Calculated properties

methylated amorphous SiO2 (a model of SiOCH), with 2.8 Si-CH3 and 1.4 OH per nm², butylamine adsorbed, 1.45 nm² cell, gas at 10 Pa by transition-state theory on optB88-vdW//r²SCAN+rVV10 (remark: not checked against measurements; one patch of a glass that a learned potential made; the slab may have a lower form) => lg θeq for molecular adsorption at 250 °C, with no reactions considered -2.5
a-Si₃N₄ with 4.3 NH₂/nm² and 4.3 NH/nm², bis(2,4-dimethylpentadienyl)ruthenium adsorbed on a full inhibitor layer of acetic acid (bound by AcOH + NH2* → C2H3O2* + NH3; 4.3 per nm²), less one molecule per cell,, 1.16 nm² periodic slab, gas held at 10 Pa by transition-state theory on rev-vdW-DF2//r²SCAN+rVV10 (remark: not checked against measurements; one patch of a glass that a learned potential made; the slab has a lower form; with estimated vibrations) => lg θeq for molecular adsorption at 250 °C, with no reactions considered -9.1
clean Ru(0001) surface, tricarbonyl(trimethylenemethane)ruthenium adsorbed on a full inhibitor layer of isopropanol (bound by iPrOH → C3H7O* + ½ H2; 3.8 per nm²), less one molecule per cell,, 1.57 nm² periodic slab, gas held at 10 Pa by transition-state theory on optB88-vdW//r²SCAN+rVV10 (remark: not checked against measurements; the inhibitors move aside, over an unknown barrier; with estimated vibrations) => lg θeq for molecular adsorption at 250 °C, with no reactions considered 0.0